InGa$_{2}$Si (#47)
functional: DFT (PBEsol)
bulk modulus B: 59 GPa